Computed values

PET-OMAD-S (machine-learned potential) gives Ba2YS3 [#164] (remark: without LO-TO splitting) a highest Γ-point phonon frequency of 256 1/cm.
DFT-PBEsol gives LaY2Cu [#123] (remark: without LO-TO splitting) a highest Γ-point phonon frequency of 133 1/cm.
DFT-PBEsol predicts that Ca6Zn5Sn [#71] (remark: without LO-TO splitting) has a highest Γ-point phonon frequency of 197 1/cm.
DFT-PBEsol predicts that InAl4PSb4 [#82] (remark: without LO-TO splitting) has a highest Γ-point phonon frequency of 386 1/cm.